Calculated properties

| Formula | Space group | Functional | Remark | Result |
|---|---|---|---|---|
| orthorhombic Ba3SnS4 | No. 25 | r2SCAN+SOC | - | computed direct band gap 1.023 eV |
| hexagonal Nb4Li3 | No. 191 | r2SCAN+rVV10 | doubtful | average DOS within approximately ±0.2 eV of the Fermi level 1.000 states/eV per atom |
| orthorhombic TaMnPt2 | No. 69 | HSE06 | - | volume 15.5 Å3/atom |
| rhombohedral BaAuZnIn | No. 160 | HSE12s | without LO-TO splitting | highest Γ-point phonon frequency 156 cm^-1 |